the gas-phase dissociative ionization e⁻ + EtCp → C5H4 (SMILES [C]1C=CC=C1) + C2H5⁺ + 2 e⁻, parent molecule: ethylcyclopentadienyl radical by r2SCAN-D4//ωB97X-D3(BJ) (remark: not checked against measurements) → thermochemical reaction threshold ΔE(0 K) 12.39 eV
non-resonant production of the Te⁺/O⁻ ion pair by electron impact on gaseous TeO by PBE0-D3(BJ)//ωB97X-D3(BJ) (remark: not checked against measurements) → thermochemical reaction threshold ΔE(0 K) 11.31 eV